DFT results

clean (100) surface of silicon with p(2×2) ordering of buckled dimers, C atom (in CH3; bonded to 3 H, and to Si of the surface) of reacted AlHMe2 (split into CH4Al (on Si) and CH3 (on Si)), 0.85 nm⁻² coverage
functional: r2SCAN ΔSCF on r2SCAN+rVV10 geometries
remark: not checked against measurements; other products may be lower
core-level C 1s binding-energy shift (relative to C bonded to 3 H and Al in gaseous AlHMe2): -0.78 eV
initial-state part of the C 1s shift (relative to C bonded to 3 H and Al in gaseous AlHMe2): 1.35 eV
final-state (screening) part of the C 1s shift (relative to C bonded to 3 H and Al in gaseous AlHMe2): -2.13 eV

reaction TiCpCl3* → Ti(cyclo[CCHCHCHCH])Cl3* + H* on Si-terminated TiSi(210) (axes b < c < a)
functional: harmonic transition-state theory on RPBE//rev-vdW-DF2
remark: the barrier may be too low, as DFT didn't follow the whole path
log10 of the forward rate constant in s⁻¹ (200 °C): 1.7
log10 of the forward rate constant in s⁻¹ (300 °C): 3.6
log10 of the forward rate constant in s⁻¹ (400 °C): 5.0
log10 of the reaction probability per collision from the gas (300 °C): -12.8

amorphous InGaZnO4 of low density (5.53 g/cm³), Zn atom (neighbours O at 1.87, 1.94, 2.01 and 2.14 Å; nearest metal Ga at 2.90 Å), defect-free, quenched sample 6
functional: r2SCAN meta-GGA
remark: not checked against measurements; a learned potential made the glass
initial-state Zn 1s binding-energy shift (relative to its element's mean in the defect-free film): 0.39 eV

amorphous In-Ga-Zn oxide (In:Ga:Zn = 1:2:1), O atom (neighbours Ga at 1.94 Å (which has 5 O), Zn at 2.05 Å (4 O), Zn at 2.15 Å (4 O), In at 2.34 Å (6 O); 2.47 Å from the defect) at interstitial H (charge 0; as H on metal; nearest metals Zn at 1.7 Å, Ga at 2.5 Å, Ga at 2.8 Å, Ga at 2.9 Å and In at 2.9 Å)
functional: LAK on r2SCAN geometries
remark: a learned potential made the glass; this form is never the stable one in HSE06
net s spin on the atom (in its PAW sphere): 0.004 electrons
net p spin on the atom (in its PAW sphere): 0.107 electrons

solid Cu(C9H15N2)2 (C9H15N2 has SMILES CCN=C(C)C=C1CCC[N-]1), molecular solid crystallizing in C2/c, primitive cell containing 2 formula units
functional: r2SCAN-D4//rev-vdW-DF2
remark: the same calculation in rev-vdW-DF2 missed its lab check on differences between like compounds; melting and decomposition are ignored; this method overstates metal-organics' vapor pressures, on average over tenfold
log10 of the vapor pressure in Pa (25 °C): -3.1
log10 of the vapor pressure in Pa (125 °C): 2.3
log10 of the vapor pressure in Pa (175 °C): 4.1
log10 of the vapor pressure in Pa (225 °C): 5.5
sublimation temperature at a vapor pressure of 1 Torr: 394 K

the gas-phase reaction GaCl2I → GaCl2 + I
functional: r2SCAN-D4//PBE0-D3(BJ)
remark: not checked against measurements
bond dissociation enthalpy at 298 K: 273.2 kJ/mol

peracetic acid-mediated oxidation of the Ge–H bond of GeH(SiH₃)F-H (a molecular model of SiGe) in water, extra explicit H2O: 3, etchant: 1 mol/L, reaction type: multistep oxidation
functional: PBE0-D3(BJ)/SMD//B3LYP-D4
remark: this method missed its lab check; the change with temperature is unreliable; B3LYP-D4 and ωB97M-V disagree, so the saddle may be misplaced; ωB97M-V's barriers for Ge and SiGe are far above those from measured etch rates
log10 of the Eyring rate per bond in s⁻¹ (80 °C, 1 mol/L of etchant): -3.5

rutile TiO₂ with 2 Ga_Ti and 1 V_O per 8-f.u. cell, most energetically favorable configuration examined, (101) film epitaxially constrained to the MoO₂ lattice, symmetry P1, ideal rutile parent-cell axes
functional: DFT (PBEsol)
remark: not checked against measurements; for one orientation of the dopants; undoped rutile TiO2 comes out much too soft; includes local shifts around the defects
mean polar displacement of Ti along a: 0.083 Å
mean polar displacement of Ti along b: 0.024 Å
mean polar displacement of Ti along c: 0.087 Å
ionic polarization from formal charges: 14.0 μC/cm²

CH₃CH₂OH on the (0001) surface of cobalt
functional: rev-vdW-DF2
remark: this method missed its lab check
adsorption energy (negative if bound): -0.64 eV
formation energy (against CH4(g), H2O(g) and H2(g)): 1.03 eV

alpha-quartz SiO₂, Re substituting for Si (Re_{Si}), most stable configuration of each charge state
functional: HSE06 hybrid DFT
remark: the supercell may bias an open shell's anisotropy; not checked against measurements
change in formation energy at a hydrostatic volume change of -1.5% (charge 0): 41 meV
change in formation energy at a hydrostatic volume change of +1.5% (charge 0): -37 meV
change in formation energy at -2% biaxial strain in the (001) plane (charge 0): 29 meV
change in formation energy at +2% biaxial strain in the (001) plane (charge 0): -8 meV
change in formation energy at -1% strain under uniaxial stress along [100] in the most favourable orientation (charge 0): -11 meV
change in formation energy at +1% strain under uniaxial stress along [100] in the most favourable orientation (charge 0): -32 meV

tetragonal (P42/nmc) Hf₀.₅Zr₀.₅O₂ doped with 6.25 at.% Ge (cation basis), lattice-matched to the polar phase's (001) plane under +1% biaxial strain, own minimum-energy orientation, cation disorder from a single Hf₁₅Zr₁₅Ge₂O₆₄ SQS
functional: r2SCAN+rVV10
remark: not checked against measurements; the tetragonal cell is distorted, and is tetragonal only on average
theoretical band gap (counting any defect levels): 4.80 eV

the reaction NH* + O* → OH* + N* on Ni-terminated δ-Ni2Si(100) (axes b < a < c)
functional: optB88-vdW//rev-vdW-DF2
remark: the same calculation in rev-vdW-DF2 missed its lab check
activation barrier from the separately adsorbed reactants: 0.78 eV

gas-phase dissociative ionization e⁻ + GaHMeCl → GaMeCl⁺ + H + 2 e⁻
functional: PBE0-D3(BJ)//ωB97X-D3(BJ)
remark: not checked against measurements
thermochemical threshold energy at 0 K: 10.16 eV

gas-phase dissociative ionization e⁻ + Nb(vinyl)Cl4 → NbCl4⁺ + C2H3 + 2 e⁻
functional: B2GP-PLYP-D3(BJ)//ωB97X-D3(BJ)
remark: not checked against measurements
thermochemical threshold energy at 0 K: 9.79 eV

cyclo[CH(SiH₂)CHCHCHCH]* → C5H5* + SiH₂* on the Si-terminated IrSi(011) surface (b < a < c)
functional: harmonic transition-state theory on optB88-vdW//rev-vdW-DF2
remark: the same calculation in rev-vdW-DF2 missed its lab check on barriers; the saddle is mainly another motion than the bond's breaking
log10 of the forward rate constant in s⁻¹ (200 °C): 6.5
log10 of the forward rate constant in s⁻¹ (300 °C): 7.7
log10 of the forward rate constant in s⁻¹ (400 °C): 8.5
log10 of the backward rate constant in s⁻¹ (300 °C, per site at unit coverages): 8.7

amorphous In2O3, O atom (neighbours In at 2.08 Å (which has 5 O), In at 2.18 Å (6 O), In at 2.20 Å (5 O)), defect-free, quenched sample 1
functional: r2SCAN meta-GGA
remark: not checked against measurements; a learned potential made the glass
initial-state O 1s binding-energy shift (relative to its element's mean in the defect-free film): 0.02 eV

the gas-phase dissociation Cr(CO)2 → Cr(CO) + CO
functional: r2SCAN-D4//ωB97X-D3(BJ)
remark: not checked against measurements
bond dissociation energy at 0 K: 1.02 eV

Si-terminated NiSi₂(111) with an adlayer of SiH, 1.15 nm² surface supercell
functional: RPBE//rev-vdW-DF2
remark: not checked against measurements; at best metastable in rev-vdW-DF2
mean formation energy per adsorbate (11.3 per nm², against SiH4(g) and H2(g)): 0.18 eV

CH₃CH₂OH* dissociation to CH₃CHOH* + H* at the (110) surface of molybdenum
functional: optB88-vdW//rev-vdW-DF2
remark: not checked against measurements
reaction energy (each species adsorbed separately): -0.39 eV

half-reaction [Ni(OH)₂(H₂O)₄]⁺(aq) + H⁺(aq) + e⁻ → [Ni(OH)(H₂O)₅]⁺(aq)
functional: ωB97M-V/C-PCM//B3LYP-D4 with no outer waters
remark: the same calculation in ωB97M-V/SMD missed its lab check
standard reduction potential vs SHE: 2.40 V

amorphous Ga-Zn-O with Ga:Zn = 2:1, Ga atom (bonded to 4 O; 2.26 Å from the defect) at an O vacancy (charge 0; the missing O was bonded to 3 Ga; nearest metals Ga at 1.4 Å, Ga at 1.6 Å, Ga at 2.3 Å, Ga at 3.4 Å and Zn at 3.4 Å)
functional: r2SCAN meta-GGA
remark: not checked against measurements; a learned potential made the glass; with the core hole its sign may differ
initial-state Ga 1s binding-energy shift (relative to its element's mean in the defect-free film): 1.19 eV
initial-state Ga 1s binding-energy shift (relative to the same atom without the defect): 0.43 eV

O vacancy whose neighbors include 2 N in place of 2 O, near the interface of a-Al₂O₃ on a-InGaZnO₄, a-Al₂O₃ side of interface 1, d = 1.2 Å
functional: r2SCAN meta-GGA
remark: one site in one model; a metastable level in HSE06; the glass itself may hold the carrier; the defect moves or rebonds away from this site; includes a wider rearrangement of the stack; an unsure charge correction; the same calculation in HSE06 missed its lab check
transition level above valence band of amorphous InGaZnO4 (+3/+2): 0.83 eV

GaF₃(011̄2) + 1 GaF₃ unit, reaction Ga(CH3)2* + F* + CH4(g) → Ga(CH3)3* + HF(g) at the added Ga atom (originally bonded to 6 F), surface unit cell of 2.01 nm²
functional: RPBE//r2SCAN+rVV10
remark: not checked against measurements; a state may be metastable
reaction energy of the ligand's uptake: 1.93 eV

the gas-phase dissociative ionization e⁻ + CHF2CF2CHF2 → CHF2CF2CF2 + H⁺ + 2 e⁻, parent molecule: 1,1,2,2,3,3-hexafluoropropane
functional: ωB97M-V//ωB97X-D3(BJ)
thermochemical threshold energy at 0 K: 17.80 eV